* Hg$_5$Pb$_3$S$_7$Se (P3m1, #156): DFT (PBEsol) formation enthalpy -0.2 eV per atom
* CoNi$_3$Pt$_2$Si$_6$ (P4mm, #99): TPSS (remark: doubtful: it includes the strain energy of another functional's geometry) formation enthalpy -0.5 eV per atom